Simulation summary

compound	functional	remark	log10 of the rate constant in s⁻¹ (300 °C, in 100 Pa of N2)
gas-phase reaction CH3CH2OH → C2H4 + H2O	transition-state theory on PBE0-D3(BJ) with Lindemann falloff	the same calculation in ωB97M-V missed its lab check on main-group rates	-10.9